DFT results

gaseous TiCl4 (name: titanium tetrachloride) was studied in ωB97M-V//ωB97X-D3(BJ), where its Ti 3d contribution to the orbital occupied by the extra electron at the optimized anion geometry equals 72 %, its Cl 3p contribution to the orbital occupied by the extra electron at the optimized anion geometry equals 19 %, its fraction of the relaxed anion's excess-electron orbital outside the occupied free-atom shells equals 9 % and its RMS radius of the excess-electron orbital in the relaxed anion equals 1.3 Å.

Within ωB97M-V//ωB97X-D3(BJ), gaseous Ti(OEt)3 (name: triethoxotitanium) is found to have a Ti 3d contribution to the orbital occupied by the extra electron at the optimized anion geometry of 67 %, a Ti 4s contribution to the orbital occupied by the extra electron at the optimized anion geometry of 28 % and an RMS radius of the excess-electron orbital in the relaxed anion of 1.9 Å.

gaseous TiPhCl3 (name: trichloro(phenyl)titanium) was studied in ωB97M-V//ωB97X-D3(BJ), where its Ti 3d contribution to the orbital occupied by the extra electron at the optimized anion geometry equals 76 %, its Cl 3p contribution to the orbital occupied by the extra electron at the optimized anion geometry equals 11 %, its C 2p contribution to the orbital occupied by the extra electron at the optimized anion geometry equals 6 %, its fraction of the relaxed anion's excess-electron orbital outside the occupied free-atom shells equals 6 % and its RMS radius of the excess-electron orbital in the relaxed anion equals 1.5 Å.

gaseous Ti(MeCp)I3 (name: triiodo(methylcyclopentadienyl)titanium) was studied in ωB97M-V//ωB97X-D3(BJ), where its Ti 3d contribution to the orbital occupied by the extra electron at the optimized anion geometry equals 74 %, its I 5p contribution to the orbital occupied by the extra electron at the optimized anion geometry equals 18 %, its fraction of the relaxed anion's excess-electron orbital outside the occupied free-atom shells equals 5 % and its RMS radius of the excess-electron orbital in the relaxed anion equals 1.6 Å.

Within ωB97M-V//ωB97X-D3(BJ), gaseous TiCl(NH2)2 (name: diamidochlorotitanium) (remark: a ground state's spin is unsure) is found to have a Ti 3d contribution to the orbital occupied by the extra electron at the optimized anion geometry of 89 %, a fraction of the relaxed anion's excess-electron orbital outside the occupied free-atom shells of 5 % and an RMS radius of the excess-electron orbital in the relaxed anion of 1.1 Å.

Within ωB97M-V//ωB97X-D3(BJ), gaseous TiClBr3 (name: tribromochlorotitanium) is found to have a Ti 3d contribution to the orbital occupied by the extra electron at the optimized anion geometry of 72 %, a Br 4p contribution to the orbital occupied by the extra electron at the optimized anion geometry of 16 %, a Cl 3p contribution to the orbital occupied by the extra electron at the optimized anion geometry of 4 %, a fraction of the relaxed anion's excess-electron orbital outside the occupied free-atom shells of 8 % and an RMS radius of the excess-electron orbital in the relaxed anion of 1.4 Å.